{"formula": "gas-phase reaction Ru(EtCp)Et(CO)2 → RuEt(CO)2 + EtCp", "xc": "r2SCAN-D4//PBE0-D3(BJ)", "remark": "not checked against measurements", "bond dissociation enthalpy at 298 K [kJ/mol]": 349.2}
{"formula": "gas-phase reaction ZnCpCl → ZnCp + Cl", "xc": "ωB97M(2)//PBE0-D3(BJ)", "bond dissociation enthalpy at 298 K [kJ/mol]": 423.2}
{"formula": "gas-phase reaction ZnH(NiPr2) → ZnH + NiPr2", "xc": "ωB97M(2)//PBE0-D3(BJ)", "remark": "not checked against measurements", "bond dissociation enthalpy at 298 K [kJ/mol]": 315.2}
{"formula": "gas-phase reaction BBr3(AsH3) → BBr3 + AsH3", "xc": "r2SCAN-D4//PBE0-D3(BJ)", "remark": "this method missed its lab check", "bond dissociation enthalpy at 298 K [kJ/mol]": 9.8}
{"formula": "the gas-phase reaction BBr3(PH3) → BBr3 + PH3", "xc": "ωB97M-V//PBE0-D3(BJ)", "remark": "this method missed its lab check", "bond dissociation enthalpy at 298 K [kJ/mol]": 41.3, "Gibbs energy of reaction at 298 K and 1 bar [kJ/mol]": -4, "Gibbs energy of reaction at 500 K and 1 bar [kJ/mol]": -35, "Gibbs energy of reaction at 700 K and 1 bar [kJ/mol]": -65}
{"formula": "the gas-phase reaction YCp2H → YCp2 + H", "xc": "r2SCAN-D4//PBE0-D3(BJ)", "remark": "not checked against measurements", "bond dissociation enthalpy at 298 K [kJ/mol]": 303.3}
{"formula": "gas-phase reaction GeCl2(OH)2 → GeCl(OH)2 + Cl", "xc": "PBE0-D3(BJ)", "bond dissociation enthalpy at 298 K [kJ/mol]": 382.4, "reaction entropy at 298 K and 1 bar [J/(mol K)]": 136}
{"formula": "gas-phase reaction GeF4(OH2) → GeF4 + H2O", "xc": "r2SCAN-D4//PBE0-D3(BJ)", "remark": "not checked against measurements", "bond dissociation enthalpy at 298 K [kJ/mol]": 34.6}
{"formula": "gas-phase reaction HfMe3 → HfMe2 + Me", "xc": "r2SCAN-D4//PBE0-D3(BJ)", "remark": "not checked against measurements", "bond dissociation enthalpy at 298 K [kJ/mol]": 304.3}
{"formula": "gas-phase reaction Zr(nPr)4 → Zr(nPr)3 + nPr", "xc": "r2SCAN-D4//PBE0-D3(BJ)", "remark": "not checked against measurements", "bond dissociation enthalpy at 298 K [kJ/mol]": 269.7}
{"formula": "gas-phase reaction GaMe2(NEtMe) → GaMe2 + NEtMe", "xc": "CCSD(T)//PBE0-D3(BJ)", "remark": "not checked against measurements", "bond dissociation enthalpy at 298 K [kJ/mol]": 345.8}
{"formula": "the gas-phase reaction BaCl2 → BaCl + Cl", "xc": "PBE0-D3(BJ)", "remark": "not checked against measurements", "bond dissociation enthalpy at 298 K [kJ/mol]": 480.3, "reaction entropy at 298 K and 1 bar [J/(mol K)]": 108}
{"formula": "gas-phase reaction Re(SiH3)(CO)5 → Re(CO)5 + SiH3", "xc": "r2SCAN-D4//PBE0-D3(BJ)", "remark": "not checked against measurements", "bond dissociation enthalpy at 298 K [kJ/mol]": 261.4}
{"formula": "gas-phase reaction SbF3 → SbF2 + F", "xc": "ωB97M-V//PBE0-D3(BJ)", "bond dissociation enthalpy at 298 K [kJ/mol]": 483.3, "Gibbs energy of reaction at 298 K and 1 bar [kJ/mol]": 441, "Gibbs energy of reaction at 500 K and 1 bar [kJ/mol]": 412, "Gibbs energy of reaction at 700 K and 1 bar [kJ/mol]": 383}
{"formula": "gas-phase reaction GaBr3(py) → GaBr3 + pyridine", "case": "py: pyridine", "xc": "ωB97M-V//PBE0-D3(BJ)", "remark": "this method missed its lab check", "bond dissociation enthalpy at 298 K [kJ/mol]": 134.8, "Gibbs energy of reaction at 298 K and 1 bar [kJ/mol]": 90, "Gibbs energy of reaction at 500 K and 1 bar [kJ/mol]": 58, "Gibbs energy of reaction at 700 K and 1 bar [kJ/mol]": 25}
{"formula": "gas-phase reaction Mo(EtCp)(CO)2(NO) → Mo(EtCp)(CO)2 + NO", "xc": "ωB97M(2)//PBE0-D3(BJ)", "remark": "not checked against measurements; a ground state's spin is unsure", "bond dissociation enthalpy at 298 K [kJ/mol]": 359.2}
{"formula": "gas-phase reaction Hf(NMe2)4(NMe3) → Hf(NMe2)4 + NMe3", "xc": "r2SCAN-D4//PBE0-D3(BJ)", "remark": "not checked against measurements", "bond dissociation enthalpy at 298 K [kJ/mol]": 34.9}
{"formula": "gas-phase reaction GaEt → Ga + Et", "xc": "PBE0-D3(BJ)", "remark": "not checked against measurements", "bond dissociation enthalpy at 298 K [kJ/mol]": 227.3, "reaction entropy at 298 K and 1 bar [J/(mol K)]": 125}
{"formula": "gas-phase reaction GeI4 → GeI3 + I", "xc": "ωB97M-V//PBE0-D3(BJ)", "bond dissociation enthalpy at 298 K [kJ/mol]": 206.1, "Gibbs energy of reaction at 298 K and 1 bar [kJ/mol]": 160, "Gibbs energy of reaction at 500 K and 1 bar [kJ/mol]": 127, "Gibbs energy of reaction at 700 K and 1 bar [kJ/mol]": 95}
{"formula": "gas-phase reaction Ga(NMe2)3 → Ga(NMe2)2 + NMe2", "xc": "PBE0-D3(BJ)", "remark": "not checked against measurements", "bond dissociation enthalpy at 298 K [kJ/mol]": 293.3, "reaction entropy at 298 K and 1 bar [J/(mol K)]": 204}
{"formula": "gas-phase reaction SeH(nPr) → SeH + nPr", "xc": "PBE0-D3(BJ)", "bond dissociation enthalpy at 298 K [kJ/mol]": 258.6, "reaction entropy at 298 K and 1 bar [J/(mol K)]": 156}
{"formula": "gas-phase reaction ZnClI → ZnCl + I", "xc": "PBE0-D3(BJ)", "bond dissociation enthalpy at 298 K [kJ/mol]": 310.3, "reaction entropy at 298 K and 1 bar [J/(mol K)]": 127}
{"formula": "gas-phase reaction BH3(NH2Me) → BH3 + MeNH2", "xc": "PBE0-D3(BJ)", "remark": "this method missed its lab check", "bond dissociation enthalpy at 298 K [kJ/mol]": 152.7, "reaction entropy at 298 K and 1 bar [J/(mol K)]": 150}
{"formula": "gas-phase reaction Ti(C5Me5)F3 → Ti(C5Me5)F2 + F", "xc": "r2SCAN-D4//PBE0-D3(BJ)", "bond dissociation enthalpy at 298 K [kJ/mol]": 564.9}
{"formula": "gas-phase reaction Ta(NEt)Me3 → Ta(NEt)Me2 + Me", "xc": "PBE0-D3(BJ)", "bond dissociation enthalpy at 298 K [kJ/mol]": 332.6, "reaction entropy at 298 K and 1 bar [J/(mol K)]": 150}
{"formula": "gas-phase reaction W(CO)5(PEt3) → W(CO)5 + PEt3", "xc": "ωB97M(2)//PBE0-D3(BJ)", "remark": "this method missed its lab check", "bond dissociation enthalpy at 298 K [kJ/mol]": 243.5}
{"formula": "gas-phase reaction MnEt(CO)5 → MnEt(CO)4 + CO", "xc": "ωB97M(2)//PBE0-D3(BJ)", "remark": "this method missed its lab check", "bond dissociation enthalpy at 298 K [kJ/mol]": 93.6}
{"formula": "the gas-phase reaction ZrCl3(NH2) → ZrCl3 + NH2", "xc": "PBE0-D3(BJ)", "remark": "not checked against measurements", "bond dissociation enthalpy at 298 K [kJ/mol]": 407.2, "reaction entropy at 298 K and 1 bar [J/(mol K)]": 136}
{"formula": "gas-phase reaction SnMe3(iPr) → SnMe3 + iPr", "xc": "CCSD(T)//PBE0-D3(BJ)", "bond dissociation enthalpy at 298 K [kJ/mol]": 267.4}
{"formula": "gas-phase reaction Zr(OMe)4(py) → Zr(OMe)4 + pyridine", "case": "py: pyridine", "xc": "ωB97M-V//PBE0-D3(BJ)", "remark": "not checked against measurements", "bond dissociation enthalpy at 298 K [kJ/mol]": 62.0, "Gibbs energy of reaction at 298 K and 1 bar [kJ/mol]": 14, "Gibbs energy of reaction at 500 K and 1 bar [kJ/mol]": -20, "Gibbs energy of reaction at 700 K and 1 bar [kJ/mol]": -53}
{"formula": "the gas-phase reaction Zn(acac)2(AsH3) → Zn(acac)2 + AsH3", "case": "acac: acetylacetonato", "xc": "CCSD(T)//PBE0-D3(BJ)", "remark": "not checked against measurements; a ligand is only loosely held", "bond dissociation enthalpy at 298 K [kJ/mol]": 13.5}
{"formula": "gas-phase reaction GeH3(OtBu) → GeH2(OtBu) + H", "xc": "PBE0-D3(BJ)", "bond dissociation enthalpy at 298 K [kJ/mol]": 330.5, "reaction entropy at 298 K and 1 bar [J/(mol K)]": 119}